Computed values

Th₂GeS in P4/nmm, No. 129 was studied in PBE, where its heat of formation equals -1.30 eV/atom.
Within r²SCAN, Ga₃Cu₅S₇ in Cm, No. 8 is found to have a heat of formation of -0.58 eV/atom.